Calculated properties

| crystal | symmetry | case | functional | remark | result |
|---|---|---|---|---|---|
| trigonal B12Hf3PbTi4Tl | P3m1, trigonal | - | DFT-r2SCAN | - | bulk modulus K 158 GPa |
| orthorhombic Cu3La(010) surface | Cmcm, orthorhombic | - | r2SCAN+rVV10 | - | surface formation energy 0.81 J m⁻² |
| orthorhombic B6Mo2SiTi2 | Cmmm, orthorhombic | - | DFT-PBEsol | - | volume per atom 9.3 Å³/atom |
| hexagonal Sc5Si3(0001) surface | P6_3/mcm, hexagonal | - | DFT-r2SCAN | on (0001), C next to Sc, H to Sc and Si | dissociation barrier of adsorbed CH4 (r2SCAN) 0.97 eV; r2SCAN E_act for surface dissociation of CH4 (gas-phase initial state) 0.61 eV; ETS for CH4 dissociation in r2SCAN 0.61 eV |
| YPd | P213 | (210) surface | DFT-r2SCAN | perhaps lowered by a distortion | surface formation energy 0.90 J m⁻² |
| InSiAsO6 | P-31c | - | DFT-r2SCAN | - | bulk modulus K 211 GPa |
| NaAlTe2 | Pna21 | - | DFT-HSE06 | - | theoretical electronic band gap 3.06 eV |
| PrPa2O6 | P-3m1 | - | DFT-r2SCAN | - | volume per atom 13.9 Å³/atom |